DFT results

LiFeHf2O6 [R3], on the lattice of LiFeTi2O6
functional: HSE06 hybrid DFT
theoretical bandgap: 3.82 eV

In2AlP2As [Cm], at 1.5 GPa
functional: DD-RSH-CAM
theoretical bandgap: 1.79 eV